DFT results

According to hybrid DFT (HSE06), K2AgSnF8 (P-1, no. 2) has a largest sphere-integrated Ag moment magnitude of 0.57 Bohr magnetons and a largest sphere-integrated F moment magnitude of 0.11 Bohr magnetons.